Computed values

At the r2SCAN+rVV10 level, the potassium barium cadmium arsenide K2BaCdAs2 (space group Pmc21, no. 26) shows an electron effective mass for density of states calculations of 0.14 m₀, an effective density of states for electrons at room temperature of 1.3e+18 cm^-3, an energy difference between the first and second conduction bands of 1.12 eV, a hole mass of 1.0 m₀, a density of states effective mass of holes of 1.6 m₀ and an effective density of states in the valence band at room temperature of 5e+19 cm^-3.

At the r2SCAN+U level, the thallium chromium fluoride Tl3CrF6 (space group P21/c, no. 14) shows a modulus of the Cr atomic spin moment with SO coupling of 2.41 μB and a net μ_spin (SOC) of 3.00 μB per formula unit.

According to r2SCAN, the vanadium manganese zinc carbide V4Mn2Zn3C3 (space group C2/c, no. 15) has a principal EFG component Vzz at the Mn site of -1.04 ×10²¹ V/m², an asymmetry parameter of the electric field gradient at Mn of 0.97, an absolute value of eQV_zz/h at the manganese nucleus of 8.32 MHz and a highest Mn NQR frequency of 2.21 MHz.

According to r2SCAN, AgNb(PO4)2 (space group C2/m, no. 12) (remark: elastically unstable) has an elastic tensor component C11 of 101 GPa, an elastic tensor component C12 of 52.9 GPa, an elastic tensor component C13 of 25.5 GPa, an elastic tensor component C22 of 166 GPa, an elastic tensor component C23 of 26.0 GPa and an elastic tensor component C33 of 40.0 GPa.

At the r2SCAN+U level, the potassium cerium actinium oxide K2CeAcO4 (space group P2/m, no. 10) shows a magnetic moment per atom of 0.00 μB per atom.

According to r2SCAN, the Ba-Rh compound BaRh2 (space group Fd-3m, no. 227) has an elastic tensor component C11 of 144 GPa, an elastic tensor component C12 of 85.9 GPa and an elastic tensor component C44 of 32.6 GPa.

According to HSE06, Y2SnS4 (space group C2/m) has a calculated minimum direct band gap of 2.12 eV, a calculated SOC-corrected band gap of 1.47 eV and a calculated lowest direct energy gap with spin–orbit effects of 2.10 eV.

At the r2SCAN+U shifted to the HSE06 gap level, the radium nickel fluoride RaNiF4 (space group Cmc21, no. 36) shows a refractive index at 589 nm for light polarized along a of 1.60, a refractive index at 589 nm for light polarized along b of 1.58 and a refractive index along the c axis at 589 nm of 1.60.

At the r2SCAN level, the actinium ruthenium oxide Ac2RuO5 (space group I4/m, no. 87) shows an average Bader charge of Ac of 2.31 e, an average Bader charge of Ru of 1.59 e and an average Bader charge of O of -1.24 e.

According to r2SCAN, the Ba-Sr-Ir compound Ba2Sr6Ir (space group Fm-3m, no. 225) has a principal EFG component Vzz at the Ba site of 0.00 ×10²¹ V/m², a principal EFG component Vzz at the Sr site of -3.86 ×10²¹ V/m², an asymmetry parameter of the electric field gradient at Sr of 0.00, an absolute value of eQV_zz/h at the strontium nucleus of 28.5 MHz, a highest Sr NQR frequency of 4.75 MHz and a principal EFG component Vzz at the Ir site of 0.00 ×10²¹ V/m².

According to r2SCAN, the scandium titanium tantalum nitride ScTi2TaN4 (space group P2/m, no. 10) has an unscreened Drude plasma energy of 6.67 eV, a smallest principal Drude plasma energy ħω_p of 6.21 eV, a position of the lowest plasmon resonance of 15.55 eV, a −ε′/ε″ (633 nm) of 3.4, a total solar absorptance of an opaque surface of 21 % and a visible light transmission (VLT) through a 10 nm film of 65 %.

According to r2SCAN, Au2(Se2O5)(SeO3)2 (space group C2/c, no. 15) has a K/μ of 2.42, a longitudinal sound velocity of 2.71 km s⁻¹, a transverse sound velocity of 1.40 km s⁻¹, an average sound velocity of 1.57 km s⁻¹, a θ_Debye of 188 K and a minimum phonon thermal conductivity of 0.50 W/m·K.

At the r2SCAN level, YReB4 (space group Pbam) shows a ΔEf of -0.64 eV atom⁻¹.

According to r2SCAN shifted to the HSE06 gap, the tin iridium selenide SnIrSe (space group P21/c, no. 14) has a calculated energy difference ΔE (absorption onset minus band gap) of 0.48 eV, a photon energy at which the direct absorption coefficient reaches 10 μm⁻¹ of 1.57 eV, a direct contribution to the absorption coefficient at 589 nm of 26 per μm and a theoretical maximum power conversion efficiency of a 0.5 μm thick solar cell from direct absorption of 18.8 %.

According to r2SCAN, dipotassium cyanamide (space group C2/m, no. 12) has a principal EFG component Vzz at the N site of 1.10 ×10²¹ V/m², an asymmetry parameter of the electric field gradient at N of 0.57, an absolute value of eQV_zz/h at the nitrogen nucleus of 0.544 MHz and a highest N NQR frequency of 0.486 MHz.

At the r2SCAN level, the La-Pd-Zn compound La4PdZn3 (space group P4/mmm, no. 123) shows a number of 5d electrons per lanthanum atom in filled states of 2.5, a band center ε_5d − EF of occupied La states of -1.67 eV, a number of 4f electrons per lanthanum atom in filled states of 0.2, a band center ε_4f − EF of occupied La states of -1.20 eV, a number of 4d electrons per palladium atom in filled states of 9.2 and a band center ε_4d − EF of occupied Pd states of -3.14 eV.